DFT results

Task: estimate the r²SCAN result for ThRu2Si2 in I4/mmm (remark: without LO-TO splitting).
Answer: highest phonon wavenumber at q = 0 (without LO–TO splitting) 386 cm-1

Q: What does r²SCAN give for baddeleyite-type NbON in P21/c (remark: without LO-TO splitting)?
A: The highest phonon wavenumber at q = 0 (without LO–TO splitting) is 809 cm-1.